DFT results

Ti₂CuIn in I4/mmm, no. 139; r2SCAN; cell volume per atom: 16.6 A^3/atom
Au₂Cd₃ in I4/mmm, no. 139; r2SCAN; cell volume per atom: 19.3 A^3/atom
AgMg₂GaTe₄ in I-4, no. 82; r2SCAN; cell volume per atom: 32.2 A^3/atom
Mn₃Co₄Si in I4/mmm, no. 139; r2SCAN; cell volume per atom: 11.2 A^3/atom